Simulation summary

| Formula | System | Method | Remark | Result |
|---|---|---|---|---|
| inward-diffusion transition state of B at the Si-terminated tetragonal WSi₂(112) surface | between the most stable absorbed states of B at depths ≤ 2.15 Å and 2.15–4.3 Å, at 1.2 atoms/nm² | rev-vdW-DF2 | the saddle leads to a state with a displaced host atom | largest displacement of a host atom 2.60 Å; strain energy of the host lattice 2.63 eV |
| interstitial F atom in the subsurface layers of the Al/Ni-terminated NiAl(110) slab | 5.7 F/nm² adlayer (4 per cell), weakest-bound atom placed in its most stable position 2.15 to 4.3 Å beneath the surface, all others adsorbed | rev-vdW-DF2 | metastable, as a structure with a displaced host atom lies over 1 eV lower | largest displacement of a host atom (in the cell, from all its F atoms together) 0.93 Å; strain energy of the host lattice (in the cell, from all its F atoms together) 2.75 eV |
| subsurface interstitial C under the stepped Rh(211) surface | 1.4 C atoms/nm², most stable site 2.15 to 4.3 Å deep | rev-vdW-DF2 | - | largest displacement of a host atom 0.14 Å; strain energy of the host lattice 0.57 eV |
| N in a subsurface interstitial site below the Si-terminated (101̄1) face of MoSi₂ in its hexagonal form | 5.6 N/nm² adlayer (4 per cell), weakest-bound atom placed in its most stable position 2.15 to 4.3 Å beneath the surface, all others adsorbed | rev-vdW-DF2 | the layer reconstructs the surface, and other reconstructions may be lower | largest displacement of a host atom (in the cell, from all its N atoms together) 1.17 Å; strain energy of the host lattice (in the cell, from all its N atoms together) 4.16 eV |
| ferromagnetic Ni(100) with subsurface interstitial P | P in its lowest-energy position at 2.15–4.3 Å depth, 1.8 atoms nm⁻² | rev-vdW-DF2 | - | largest displacement of a host atom 0.42 Å; strain energy of the host lattice 2.60 eV |
| interstitial N in the subsurface region of the Al-terminated γ-TiAl (110) surface | indices of the four-atom cell, the most weakly bound atom of an adsorbed layer of 4.4 N atoms/nm² (3 per cell), with the others left on the surface, most stable site 2.15 to 5 Å deep | rev-vdW-DF2 | - | largest displacement of a host atom (in the cell, from all its N atoms together) 0.27 Å; strain energy of the host lattice (in the cell, from all its N atoms together) 0.59 eV |
| saddle point for S migration into the Si/Ti-terminated (0001) surface of Ti₅Si₃ | between the most stable absorbed states of S at depths ≤ 2.15 Å and 2.15–4.3 Å, at 2.1 atoms/nm² | rev-vdW-DF2 | - | largest displacement of a host atom 0.39 Å; strain energy of the host lattice 1.45 eV |
| adsorbed O atom on TiSi(210) with mixed Si–Ti termination | axes b < c < a, the most weakly bound atom of an adsorbed layer of 10.3 O atoms/nm² (10 per cell), with the others left on the surface, most stable site | rev-vdW-DF2 | - | largest displacement of a host atom (in the cell, from all its O atoms together) 0.82 Å; strain energy of the host lattice (in the cell, from all its O atoms together) 3.90 eV |
| interstitial carbon just below the aluminum-terminated (110) surface of Al₃Ti | C in its lowest-energy position at 2.15–5 Å depth, 1.4 atoms nm⁻² | rev-vdW-DF2 | - | largest displacement of a host atom 0.19 Å; strain energy of the host lattice 0.28 eV |
| saddle point for F migration into the Ni/Si-terminated (010) surface of NiSi | b < a < c, 1.7×10¹⁴ F atoms/cm², between the most stable surface site and the most stable subsurface site ≤ 2.15 Å deep | rev-vdW-DF2 | the saddle leads to a state with a displaced host atom | largest displacement of a host atom 1.24 Å; strain energy of the host lattice 1.71 eV |